Calculated properties

| compound | symmetry | method | result |
|---|---|---|---|
| monoclinic WOF₃ | C2/m | r2SCAN+U+rVV10 shifted to the HSE06 gap | onset of direct absorption at 10 per μm 1.05 eV; efficiency of an ideal solar cell 0.5 μm thick by direct absorption 19.0 % |
| RuMo2S4 | P-1 | r2SCAN with spin–orbit coupling | valence spin splitting 0.00 meV; valence spin splitting coefficient α 0.00 eV Å; conduction spin splitting 0.00 meV; conduction spin splitting coefficient α 0.00 eV Å |